OFR2 run on Fe₆Ge₂P (space group P6̄2m), neutral iron vacancy (13-fold site), 27 atoms per supercell finished: density of states within about 0.4 eV of the Fermi level = 0.602 states/eV per atom, spin polarisation near the Fermi level = -63.78 %, net spin moment of the cell = 32.69 μB, largest spin moment on one atom = 2.448 μB
PBEsol0 run on CaCrF5 (space group C2/c) finished: theoretical widest gap near the Fermi level = 5.311 eV, theoretical gap between filled and empty levels = 5.311 eV, largest spin moment on one atom = 2.547 μB